First-principles data

The etch step (*O)3Si(CH3) + HCl(g) → (*O)2SiCl(CH3) + *OH (HCl breaking the Si-O back bond) on a-SiO₂ with a surface Si-CH₃ concentration of 4.1 × 10¹⁴ cm⁻² (at the Si that starts bonded to O at 1.62, O at 1.64, O at 1.67 and C at 1.85 Å, whose 1.62 Å bond breaks, 1.45 nm² cell) was studied in r²SCAN+rVV10 (remark: one patch of a glass that a learned potential made; one site of one small amorphous model; the saddle covers only part of the step; so low a frequency is only rough), where its lower-bound value of the transition structure's imaginary frequency equals 107 1/cm.